Simulation summary

crystal & space group & theory & result \\
\hline
CaMn₂As₂ & P-3m1, No. 164 & r2SCAN & formation energy from the elements -0.92 eV per atom \\
Zn₄Ge₃Mo₃O₁₆ & Pmn2₁, No. 31 & r2SCANh & average volume per atom 10.6 Å3/atom \\